First-principles data

PET-OMat-S (machine-learned potential) predicts that the Co-Ni-Al compound CoNiAl2 (P21) has an atomic volume of 12.2 Å3/atom.